First-principles data

r2SCAN run on Sc7ZrW12O48 (space group P1) finished: compression modulus = 38 GPa
r²SCAN, initial state alone run on Mg2SnGeP4 (space group I-4, No. 82), element: Ge finished: average Ge 3d5/2 binding energy in the initial-state approximation = 29.14 eV, maximum Ge 3d5/2 BE difference between sites (initial-state estimate) = 0.00 eV
the study of doping limits (r²SCAN, against HSE06's band edges) run on ordered Sr0.2Ca0.8O (space group I4/m, No. 87) finished: p-type pinning energy relative to the VBM = 0.15 eV, n-type Fermi-level limit below EC = -0.01 eV
r2SCAN run on beta-silver orthovanadate finished: enthalpy of formation = -1.24 eV/atom
r²SCAN+rVV10 run on Mg3CdTe4 (space group P-43m), neutral Cd vacancy, Cd-rich finished: defect formation energy = 3.47 eV
PBEsol run on Sc2Au(2 1 0) surface (space group Pnma, No. 62) finished: WF = 3.73 eV
r²SCAN+U run on Ce2FeO5 (space group Pnma, No. 62) finished: largest atom-resolved magnetic moment = 3.78 μB, magnetisation μ0M = 0.00 T, energy gain of the FM state over the most stable alternative spin configuration = -38 meV per magnetic atom
r2SCAN run on HfPdGe (space group Pnma, No. 62) finished: mass density = 11.81 g/cc, formation energy ΔEcp relative to the most competing phases = -127 meV atom⁻¹, E_coh per atom = 5.64 eV/atom, D(EF) = 0.05 per eV per atom